| crystal | case | method | remark | result |
|---|---|---|---|---|
| H2S adsorbed on bare β-Si3N4(0001) | coverage 0.67 per nm², intact | r2SCAN+rVV10 | the surface is metastable, as it has a lower form; at best metastable, as a reacted form is lower in r2SCAN+rVV10 | length of the shortest adsorbate-to-surface S-Si bond 2.31 Å; largest adsorption-induced change in S-H bond length 0.017 Å |
| EtSH adsorbed on dried amorphous SiO2, with strained, exposed Si and 1.4 free OH per nm² | coverage 0.69 per nm², intact | r2SCAN+rVV10 | one small patch, and a learned potential made the glass; the surface is metastable, as it has a lower form; at best metastable, as a reacted form is lower in r2SCAN+rVV10 | length of the shortest adsorbate-to-surface S-Si bond 2.35 Å |